{"compound": "monoclinic Co17ScMo6", "space_group": "C2, no. 5", "method": "HSE06 hybrid DFT", "near-Fermi-level density of states (DOS, window half-width ≈ 0.4 eV) [states/eV per atom]": 0.570}
{"compound": "tetragonal Ga2AgAu5", "space_group": "I4/mcm, no. 140", "system": "Cu_Ag defect, 1 in 4", "method": "optPBE-vdW", "near-Fermi-level density of states (DOS, window half-width ≈ 0.4 eV) [states/eV per atom]": 0.264}